Calculated properties

crystal, space group, functional, E_f [eV per atom], experiment
rhombohedral BiI₃, #148, r2SCAN+rVV10, -0.51, formation enthalpy -150.7 kJ/mol (298 K)
Ho₂NiB₄O₁₀, #14, r2SCAN+U, -3.02, -
ZnNiF₄, #65, r2SCAN+U, -2.46, -
Ni₂V₂O₇, #12, r2SCAN+U, -1.94, -
CsSmMnSe₃, #63, r2SCAN+rVV10, -1.69, -
TlScTe₂, #166, r2SCAN+rVV10, -1.08, -
CuInSnS4, Imma, DFT (r2SCAN), -0.59, -
NaNiZr₂F₁₁, #12, r2SCAN+U, -3.59, -
Sn(NH₂)₂F₂, #12, r2SCAN+rVV10, -1.11, -
poitevinite (CuSO₄·H₂O), -, DFT (r2SCAN), -1.19, formation enthalpy -1085.8 kJ/mol for CuSO4(H2O)
LiZrSe₂, #164, DFT (r2SCAN), -1.55, -
PdIr₂F₉, #150, DFT (r2SCAN), -1.52, -
CaZn2F6, P-31m, DFT (r2SCAN), -3.12, -
double perovskite NaGdMgWO₆, -, DFT (r2SCAN), -2.89, -
Sr₂SnS₃F₂, #62, DFT (r2SCAN), -2.43, -
LiAlTe2, I-42d, r2SCAN+rVV10, -0.83, -